{"formula": "Zr3C2S", "sg": "P6_3/mmc, no. 194", "xc": "DFT-r2SCAN", "width of hyperbolic range [eV]": 0.00, "mean interband ε2 from 800 to 2500 nm": 31}
{"formula": "ThPdIn", "sg": "P-62m, no. 189", "xc": "DFT-r2SCAN", "width of hyperbolic range [eV]": 0.00, "mean interband ε2 from 800 to 2500 nm": 37}
{"formula": "Ba2PdZn6", "sg": "P-3m1, no. 164", "xc": "DFT-r2SCAN", "width of hyperbolic range [eV]": 0.00, "mean interband ε2 from 800 to 2500 nm": 36}
{"formula": "LaMg2Sb2", "sg": "P-3m1, no. 164", "xc": "r2SCAN+rVV10", "width of hyperbolic range [eV]": 0.60, "mean interband ε2 from 800 to 2500 nm": 4.9}
{"formula": "Ca2Al7", "sg": "R-3m, no. 166", "xc": "DFT-r2SCAN", "width of hyperbolic range [eV]": 0.00, "mean interband ε2 from 800 to 2500 nm": 61}
{"formula": "TiNi2Al3", "sg": "P4/mmm", "xc": "DFT-r2SCAN", "width of hyperbolic range [eV]": 0.00, "mean interband ε2 from 800 to 2500 nm": 33}
{"formula": "La3Pt3Ga8", "sg": "C2/m, no. 12", "xc": "DFT-r2SCAN", "width of hyperbolic range [eV]": 0.00, "mean interband ε2 from 800 to 2500 nm": 44}
{"formula": "La2Ni4PtGe3", "sg": "P-4m2", "xc": "DFT-r2SCAN", "width of hyperbolic range [eV]": 0.00, "mean interband ε2 from 800 to 2500 nm": 30}
{"formula": "In4Sn2Bi5", "sg": "C2/m, no. 12", "xc": "r2SCAN+rVV10", "width of hyperbolic range [eV]": 0.00, "mean interband ε2 from 800 to 2500 nm": 76}
{"formula": "Ni2CuZn", "sg": "P4/mmm, no. 123", "xc": "DFT-r2SCAN", "width of hyperbolic range [eV]": 0.00, "mean interband ε2 from 800 to 2500 nm": 29}
{"formula": "Mg2AuGa2", "sg": "C2/m", "xc": "DFT-r2SCAN", "width of hyperbolic range [eV]": 0.00, "mean interband ε2 from 800 to 2500 nm": 42}
{"formula": "YZnAl4", "sg": "Cmcm, no. 63", "xc": "DFT-r2SCAN", "width of hyperbolic range [eV]": 0.00, "mean interband ε2 from 800 to 2500 nm": 68}
{"formula": "Pt2ZnIn", "sg": "P4/mmm, no. 123", "xc": "DFT-r2SCAN", "width of hyperbolic range [eV]": 0.00, "mean interband ε2 from 800 to 2500 nm": 23}
{"formula": "Sc3Ag2Al4", "sg": "C2/m, no. 12", "xc": "DFT-r2SCAN", "width of hyperbolic range [eV]": 0.00, "mean interband ε2 from 800 to 2500 nm": 39}
{"formula": "Ba2Pd3PtGa4", "sg": "P-4m2", "xc": "DFT-r2SCAN", "width of hyperbolic range [eV]": 0.00, "mean interband ε2 from 800 to 2500 nm": 41}
{"formula": "SrLaB12", "sg": "P4/mmm", "xc": "DFT-r2SCAN", "width of hyperbolic range [eV]": 0.00, "mean interband ε2 from 800 to 2500 nm": 4.1}